According to r2SCAN, substitutional W on the Ru site at the Σ5(310)[001] symmetric tilt grain boundary of CsCl-type RuAl (areal solute density 1.18 atoms/nm²) (remark: not checked against measurements) has an energy of segregation from the same kind of site in bulk RuAl to the most stable site (negative if bound) of -1.18 eV.